r2SCAN meta-GGA run on monoclinic Ti-Cr-Ir compound TiCr2Ir3 (P2/c) finished: density = 14.35 g/cm³, energy above competing phases = 38 meV/atom, cohesive energy = 5.99 eV/atom, states at Fermi level = 0.69 per eV per atom
r2SCAN+U run on rhombohedral calcium iron oxide (CaFeO2) (R-3m) finished: density = 4.52 g/cm³, energy above competing phases = 49 meV/atom
r2SCAN meta-GGA run on tetragonal calcium nickel hydride (CaNi2H2) (I4/mmm) finished: density = 4.62 g/cm³, energy above competing phases = 161 meV/atom, cohesive energy = 3.45 eV/atom, states at Fermi level = 0.31 per eV per atom
r2SCAN meta-GGA run on Ti2Zn3Ge (Cmcm) finished: density = 6.78 g/cm³, cohesive energy = 3.30 eV/atom, states at Fermi level = 0.407 per eV per atom
rev-vdW-DF2 run on rhombohedral Si2Te3 (R-3) finished: density = 4.52 g/cm³, energy above competing phases = -22 meV/atom; vs lab value: Si2Te3 (hexagonal, P-31c): density 4.5 g/cm³
r2SCAN+rVV10 run on triclinic MgSc2Se6Si (P-1) finished: density = 4.18 g/cm³, cohesive energy = 4.56 eV/atom
r2SCAN+rVV10 run on cubic CsGe2Te3Tl (P213) finished: density = 5.42 g/cm³, energy above competing phases = 142 meV/atom, cohesive energy = 2.98 eV/atom
r2SCAN meta-GGA run on BaMgSn2Se6 (C2/c) finished: density = 4.84 g/cm³, energy above competing phases = 28 meV/atom, cohesive energy = 3.57 eV/atom